Computed values

tetragonal La2CuZn3Ge4 (#115) by DFT (r2SCAN) -> ħω_p 4.77 eV, √⟨v_F²⟩ 8.94 ×10⁵ m/s, figure of merit ρ_0λ 22.5 ×10⁻¹⁶ Ω m², lowest plasma frequency ω_p 1.67 eV, largest principal plasma frequency 5.72 eV, figure of merit ρλ along the optimal transport axis 16.1 ×10⁻¹⁶ Ω m²
hexagonal Eu7H12Br2 (#174) by DFT (r2SCAN) -> volume magnetization μ_0M 1.78 T
NbCoSn (F-43m) by DFT (r2SCAN) -> bulk modulus 169 GPa
tetragonal NbIn2 (#123) by DFT (r2SCAN) -> ħω_p 4.22 eV, √⟨v_F²⟩ 6.81 ×10⁵ m/s, figure of merit ρ_0λ 19.4 ×10⁻¹⁶ Ω m², lowest plasma frequency ω_p 1.92 eV, largest principal plasma frequency 4.98 eV, figure of merit ρλ along the optimal transport axis 14.0 ×10⁻¹⁶ Ω m²
La3AgIn12 (P4/mmm) by DFT (r2SCAN) -> Re ε_r at 633 nm wavelength -22, ε″(633 nm) 24
tetragonal HfTa2N (#129) by DFT (r2SCAN) -> calculated energy gap 0.00 eV
Rb2PaF7 (C2/c) by DFT (r2SCAN) -> average net Bader charge per Rb atom 0.93 e, average net Bader charge per Pa atom 3.32 e, average net Bader charge per F atom -0.74 e
K2ThW3O12 (R-3m) by r2SCAN shifted to the HSE06 gap + SOC -> static index of refraction (electronic only) 2.07, electronic dielectric constant 4.28, n(589 nm) 2.16, long-wavelength Δn 0.035, 589 nm birefringence 0.033, constringence 16
tetragonal La2IrPdC (#123) by DFT (r2SCAN) -> bulk modulus 109 GPa
Sc2MgTi (P4/mmm) by DFT (r2SCAN) -> perceptual lightness L* 80, CIE 1976 a* coordinate -1, CIELAB b* 4, chroma C* 4
rhombohedral SrCu2Al (#160) by DFT (r2SCAN) -> modulus of the aluminum nuclear quadrupole coupling e²Qq/h 8.71 MHz, highest nuclear quadrupole resonance frequency of aluminum 2.61 MHz
orthorhombic BaAu3Al2 (#63) by DFT (r2SCAN) -> average interband ε₂ between 800 and 2500 nm 36
trigonal Mg4V2O9 (#165) by DFT (r2SCAN) -> Pugh's ratio B/G 2.37, compressional wave velocity 8.30 km s⁻¹, transverse wave speed c_T 4.31 km s⁻¹, mean sound velocity v_m 4.83 km s⁻¹, T_D 669 K, minimum lattice thermal conductivity 2.0 W m-1 K-1
Cs2LaCeS4 (P2/m) by r2SCAN+rVV10 -> minimum Ce–S interatomic distance 2.89 Å, minimum La–S interatomic distance 2.91 Å, minimum Cs–S interatomic distance 3.51 Å
orthorhombic Nb6RhC4 (#63) by DFT (r2SCAN) -> Re ε_r at 633 nm wavelength -1.4, ε″(633 nm) 22
monoclinic NaCa2CrCl8 (#10) by r2SCAN+U+rVV10 -> hole eff. mass (a direction) 7.2 m_e, hole effective mass along the b axis 14 m_e, hole effective mass along c 15 m_e
orthorhombic Ti2NbGa3 (#65) by DFT (r2SCAN) -> atomic volume 15.7 Å³ per atom
TiRh2Zn (P4/mmm) by DFT (r2SCAN) -> Re ε_r at 633 nm wavelength 7.2, ε″(633 nm) 25
tetragonal CoNi4 (#87) by DFT (r2SCAN) -> ΔH_f 0.01 eV atom⁻¹
orthorhombic LaPdSn3 (#65) by DFT (r2SCAN) -> average interband ε₂ between 800 and 2500 nm 28
Bi2MnSnO6 (R3) by r2SCAN+U -> elastic tensor component C15 9.2 GPa
CdScIO6 (P-31c) by hybrid DFT (HSE06) -> calculated energy gap 3.66 eV
P2H (C2/m) by r2SCAN+rVV10 shifted to the HSE06 gap -> n(589 nm) at 10° from c 2.46, refractive index n at 25° from [100] (λ = 589 nm) 2.95, index of refraction along b at a wavelength of 589 nm 3.05
monoclinic Ga2CrMoO6 (#15) by r2SCAN+U -> modulus of rigidity (G) 67.6 GPa, modulus of elasticity in tension 180 GPa, Poisson's ratio ν 0.33, density 5.65 g cm⁻³, bulk modulus 180 GPa, universal anisotropy factor A_U 0.15
orthorhombic terbium sesquisulfide (Tb2S3) (#62) by r2SCAN shifted to the HSE06 gap (remark: 4f levels left out) -> calculated optical absorption onset relative to E_g 0.60 eV, absorption threshold for vertical transitions at α = 10 μm⁻¹ 3.16 eV, optical absorption coefficient for vertical transitions at a wavelength of 589 nm 1.1 per μm, theoretical maximum power conversion efficiency of a 0.5 μm thick solar cell from direct absorption 12.7 %
tetragonal LaCuGa3 (#107) by DFT (r2SCAN) -> electric field gradient V_zz at La 5.90 ×10²¹ V/m², η_Q(La) 0.00, modulus of the lanthanum nuclear quadrupole coupling e²Qq/h 29.4 MHz, highest nuclear quadrupole resonance frequency of lanthanum 6.30 MHz, electric field gradient V_zz at Cu -0.54 ×10²¹ V/m², η_Q(Cu) 0.00
hexagonal Ti5Sn3N (#193) by DFT (r2SCAN) -> N 2p orbital occupancy per atom 4.1, mean energy of the filled nitrogen 2p states measured from the Fermi level -5.00 eV
TlSe-type KInS2 (I4/mcm) by hybrid DFT (HSE06) -> calculated energy gap 3.24 eV
TmAu2 (I4/mmm) by DFT (r2SCAN) -> shortest Au–Au bond length 2.93 Å, minimum Tm–Au interatomic distance 2.98 Å
rhombohedral niobium ditelluride (NbTe2) (#160) by r2SCAN+rVV10 -> imaginary part of the interband dielectric function at 3 eV 9.3, imaginary part of the interband dielectric function at 5 eV 11
hexagonal YAgZn4 (#191) by DFT (r2SCAN) -> ρ × λ (worst axis) 12.1 ×10⁻¹⁶ Ω m²
monoclinic Ag2Zn2Ga7 (#15) by DFT (r2SCAN) -> ħω_p 4.54 eV, √⟨v_F²⟩ 7.16 ×10⁵ m/s, figure of merit ρ_0λ 18.5 ×10⁻¹⁶ Ω m², lowest plasma frequency ω_p 4.10 eV, largest principal plasma frequency 4.98 eV, figure of merit ρλ along the optimal transport axis 16.3 ×10⁻¹⁶ Ω m²